Calculated properties

DFT-r2SCAN predicts that Al2B2CaO7 (space group R-3c) has a static relative permittivity of 5.5.
DFT-r2SCAN gives YSc3S6 (space group P21/m) an rms displacement of Y along the a axis at 298 K of 0.084 angstrom, an RMS atomic displacement (Y, b axis, 298 K) of 0.073 angstrom, an rms displacement of Y along c at 298 K of 0.082 angstrom, an rms displacement of Sc along the a axis at 298 K of 0.093 angstrom, an RMS atomic displacement (Sc, b axis, 298 K) of 0.083 angstrom and an rms displacement of Sc along c at 298 K of 0.088 angstrom.
r2SCAN + spin-orbit coupling predicts that holes in AlFGeSr (space group P4/nmm) (remark: The undoped crystal's own electrons and holes change the coefficient by 10 μV/K or more up to 10²⁰ per cm³ at 300 K, up to 10²⁰ at 600 K and up to 10²¹ at 900 K, and the second set's often at heavier doping and lower temperature too. Those values hang on the overlap, and on giving electrons and holes the same relaxation time. r2SCAN can close a real gap. HSE06 gives these bands no gap) has a (PF/τ)_max (300 K) of 19 ×10¹⁰ W/(m K² s), a (PF/τ)_max (600 K) of 39 ×10¹⁰ W/(m K² s) and a (PF/τ)_max (900 K) of 54 ×10¹⁰ W/(m K² s).
r2SCAN + spin-orbit coupling predicts that zinc-blende indium monoarsenide (remark: The undoped crystal's own electrons and holes change the coefficient by 10 μV/K or more up to 10¹⁹ per cm³ at 300 K, up to 10¹⁹ at 600 K and up to 10²⁰ at 900 K, and the second set's often at heavier doping and lower temperature too. Those values, of which some even have their sign reversed, hang on the gap, and on giving electrons and holes the same relaxation time. r2SCAN usually makes a gap too narrow. HSE06 gives these bands a gap of 0.32 eV) has an undoped Seebeck coefficient at room temperature in the density-of-states scattering model of -55 uV/K, an undoped Seebeck coefficient at 600 K in the density-of-states scattering model of -18 uV/K and an undoped Seebeck coefficient at 900 K in the density-of-states scattering model of -13 uV/K.
r2SCAN and r2SCAN+rVV10 gives SbScTe3 (space group Pnma) an ε∞ of 12.8, an ε_ion of 13.9, an optical refractive index of 3.58, an optical anisotropy Δn of 0.351, a normal-incidence reflectance below the band gap of 0.318 and an electronic polarizability of 30.9 Å³ per formula unit.
DFT-r2SCAN gives chalcopyrite cadmium germanium diphosphide (calculated at 600 K) a cubic-to-harmonic force ratio in percent at classical thermal displacements of 24, a percentage contribution of four-phonon processes to the scattering of heat-carrying phonons of 21 and a coherence contribution to lattice thermal conductivity in percent of 2.
r2SCAN + spin-orbit coupling gives holes in La3TiAs5 (space group P63/mcm) (remark: The undoped crystal's own electrons and holes change the coefficient by 10 μV/K or more up to 10²¹ per cm³ at 300 K, up to 10²¹ at 600 K and up to 10²¹ at 900 K, and the second set's often at heavier doping and lower temperature too. Those values hang on the overlap, and on giving electrons and holes the same relaxation time. r2SCAN can close a real gap. HSE06 gives these bands no gap) a Seebeck coefficient at 600 K and a carrier concentration of 1e+18 cm⁻³ of 22 uV/K, a Seebeck coefficient at 600 K and a carrier concentration of 1e+19 cm⁻³ of 22 uV/K, a Seebeck coefficient at 600 K and a carrier concentration of 1e+20 cm⁻³ of 22 uV/K and a Seebeck coefficient at 600 K and a carrier concentration of 1e+21 cm⁻³ of 16 uV/K.
DFT-r2SCAN gives N3VZn2 (space group Cmc21) a frequency ω of the strongest infrared-active mode of 727 cm^-1, a band strength A of the most intense IR absorption of 2373 km/mol, an infrared intensity sum of 8595 km/mol and a maximum polar-mode LO frequency ωLO of 872 cm^-1.
r2SCAN + spin-orbit coupling gives electrons in NH6AsO4 (monoammonium arsenate) (space group I-42d) a Seebeck coefficient at room temperature and a carrier concentration of 1e+18 cm⁻³ of -412 uV/K, a Seebeck coefficient at room temperature and a carrier concentration of 1e+19 cm⁻³ of -220 uV/K and a Seebeck coefficient at room temperature and a carrier concentration of 1e+20 cm⁻³ of -72 uV/K.
DFT-r2SCAN predicts that Sc4Se3Si (space group I4/mmm) has a pressure derivative of the highest mode frequency of 3.8 cm-1/GPa, a mode Grüneisen parameter γ(ω_max) of 0.88, a minimum mode Grüneisen parameter γ_min (ω ≥ 50 cm-1) of -0.1 and a bulk modulus B of 84 GPa.
r2SCAN + spin-orbit coupling predicts that Ca3As2P (space group P-62m) (remark: The undoped crystal's own electrons and holes change the coefficient by 10 μV/K or more up to 10¹⁹ per cm³ at 300 K, up to 10²⁰ at 600 K and up to 10²⁰ at 900 K, and the second set's often at heavier doping and lower temperature too. Those values, of which some even have their sign reversed, hang on the gap, and on giving electrons and holes the same relaxation time. r2SCAN usually makes a gap too narrow. HSE06 gives these bands a gap of 0.37 eV) has an intrinsic electron or hole concentration at room temperature of 2.2e+18 per cm³, an intrinsic electron or hole concentration at 600 K of 1.6e+19 per cm³ and an intrinsic electron or hole concentration at 900 K of 4.3e+19 per cm³.
HSE06 + spin-orbit coupling gives holes in InPSZn (space group R3m) a (PF/τ)_max (300 K) of 9.1 ×10¹⁰ W/(m K² s), a (PF/τ)_max (600 K) of 26 ×10¹⁰ W/(m K² s) and a (PF/τ)_max (900 K) of 43 ×10¹⁰ W/(m K² s).
r2SCAN + spin-orbit coupling gives holes in HgNd2O4 (space group C2/m) a (PF/τ)_max (300 K) of 13 ×10¹⁰ W/(m K² s), a (PF/τ)_max (600 K) of 13 ×10¹⁰ W/(m K² s) and a (PF/τ)_max (900 K) of 14 ×10¹⁰ W/(m K² s).
DFT-HSE06 gives scheelite-type scandium orthovanadate (space group I41/a) an ε∞ of 5.04, an optical refractive index of 2.25, an optical anisotropy Δn of 0.142, a normal-incidence reflectance below the band gap of 0.147 and an electronic polarizability of 8.56 Å³ per formula unit.
r2SCAN+U predicts that colquiriite-type CaF6LiNi has an average volume per atom of 12.1 Å^3/atom.
r2SCAN+U and HSE06 predicts that Ba2FeN2 (space group C2/m) has a static relative permittivity of 25.1.